First-principles data

We ran GGA-PBEsol on TaTiSi4 (Amm2) and found that its N(E) within ~0.4 eV of E_F is 0.416 states/eV per atom.